{"compound": "indium gallium zinc oxide", "space_group": "P2/m, no. 10", "system": "Li–N complex (Li_Zn–N_O), Ga and Zn ordered in rows, charge +1, spin 1/2, on the O site with 2 Ga and 2 Zn at a mean 2.03 Å, about C1 symmetry, nucleus: In with 6 O at 2.09 to 2.28 Å, 3.02 Å from the atom with the most spin", "method": "PBEsol on HSE06 geometries", "remark": "this charge is never the stable one; the isotropic part lacks core polarization", "isotropic hyperfine coupling constant a_iso for ¹¹⁵In [MHz]": -34.5, "axial hyperfine parameter b for indium-115 (with A∥ = a + 2b) [MHz]": 0.91}